First-principles data

With r2SCAN+rVV10, we obtain for the ligand transfer F* + Al(CH3)3 → CH3* + AlF(CH3)2, which hands CH3 to a top Hf atom (originally bonded to 6 F) on amorphous HfF4 (1.39 nm² cell) (remark: not checked against measurements; one site of one small amorphous model) an energy of the most strongly bound state found (relative to the separated reactants) of -1.75 eV and a reaction energy (from the most strongly bound state found to the separated products) of 1.97 eV.
Calculations on the ligand transfer F* + BBr3 → Br* + BFBr2, which hands Br to a top Ga atom (originally bonded to 5 F) on GaF3(01-12), fivefold site (2.01 nm² slab cell) with r2SCAN+rVV10 (remark: not checked against measurements) yield an energy of the most strongly bound state found (relative to the separated reactants) of -2.42 eV and a reaction energy (from the most strongly bound state found to the separated products) of 1.41 eV.